- AgNCO (Cmcm), Fe substituting for Ag, 1 in 8: DFT (LDA) net spin moment of the cell 3.002 μB, largest spin moment on one atom 2.871 μB
- In3Al4As5Sb2 (Cm), Pb substituting for In (site 2 of 3), 1 in 9: DFT-r2SCAN (remark: doubtful) net spin moment of the cell 0.327 μB, largest spin moment on one atom 0.044 μB
- wolframite-type scandium orthoniobate (P2/c), Au atom occupying a Sc lattice site, substitution level 1/4: SOGGA net spin moment of the cell 1.999 μB, largest spin moment on one atom 0.844 μB
- K2MoO3S (C2/m), neutral native Mo interstitial, calculated in a cell of 28 atoms: mBEEF net spin moment of the cell 2 μB, largest spin moment on one atom 1.558 μB
- K2O5S2 (P21/m), neutral K vacancy (site 2 of 2), calculated in a cell of 36 atoms: DFT-PBEsol net spin moment of the cell 1 μB, largest spin moment on one atom 0.051 μB
- 4H-carborundum, Ag atom occupying a Si lattice site (site 1 of 2), 6.25% Ag-doped: PBEsol+D3 (remark: doubtful) net spin moment of the cell 1.048 μB
- Zr2N2Se (P63/mmc), Ge substituting for N, 1 in 16: r2SCAN+D3(BJ)-ATM net spin moment of the cell 1 μB, largest spin moment on one atom 0.189 μB
- ilmenite CoMnO3, vanadium atom occupying a Mn lattice site, substitution level 1/8: DFT-r2SCAN net spin moment of the cell 2 μB, largest spin moment on one atom 2.620 μB